r2SCAN ΔSCF on r2SCAN+rVV10 geometries run on (001)-oriented monoclinic HfO2 after surface hydroxylation (7.6 × 10¹⁴ OH/cm² in bridging sites), N atom (in C3H8HfN; bonded to 2 C and Hf) of the adsorbed product of the step O-H* + (O)2Hf(NEtMe)2* → (O)3Hf(NEtMe)* + HNEtMe (earlier: Hf(NEtMe)4 binds at O-H and loses NEtMe as HNEtMe, then the grafted group loses NEtMe as HNEtMe to another O-H), adsorbed at an areal density of 0.95/nm² (remark: not checked against measurements; the product may have lower forms) finished: EB(N 1s) − EB(N 1s of N bonded to 2 C and one Hf in gaseous TEMAH) = -0.02 eV, initial-state component of the N 1s XPS chemical shift relative to nitrogen bonded to 2 C and Hf in gaseous tetrakis(ethylmethylamido)hafnium = 0.66 eV, screening contribution to the N 1s binding energy shift with respect to N bound to 2 C and Hf in gaseous TEMAH = -0.68 eV